Calculated properties

Q: What does DFT-PBEsol give for tantalum at the tungsten position in ordered W₀.₅Mo₀.₅O₃ (P2₁) (1 in 4) (remark: doubtful)?
A: The net spin moment of the cell is 0.398 μB and the largest spin moment on one atom is 0.044 μB.

Task: estimate the DFT-PBEsol result for In2Sc2Cd2O7N (Pm) (middle pair).
Answer: shortest distance between the two N atoms 3.499 Å

Q: What does rev-vdW-DF2 give for a neutral interstitial hydrogen atom in 2H-molybdenum diselenide (P6₃/mmc) (24-atom cell) (remark: doubtful)?
A: The net spin moment of the cell is 0.221 μB and the largest spin moment on one atom is 0.047 μB.

Task: estimate the optB88-vdW result for iodine at the selenium position (site 4 of 8) in MoW₂NbSe₈ (P3m1) (1 in 24).
Answer: density of states within about 0.4 eV of the Fermi level 0.281 states/eV per atom

Task: estimate the DFT (LDA) result for a neutral Zr vacancy (next to 2 C and 4 N) in Zr4CN3 (C2/m) (32-atom cell).
Answer: density of states within about 0.4 eV of the Fermi level 0.274 states/eV per atom

Task: estimate the PBE0@PBE result for an AlBAs₂(112̄0) slab (R3m) (5.5 Å film).
Answer: calculated band gap 1.60 eV

Q: What does DFT-r2SCAN give for Pt3Ni4 (C2/m)?
A: The magnetic moment is 0.63 μB/atom.

Q: What does DFT (LDA) give for a neutral Bi-on-Te antisite (site 2 of 7) in GeBi3SbTe7 (P3m1) (36-atom cell, from the pure elements) (remark: doubtful)?
A: The formation energy is 1.10 eV.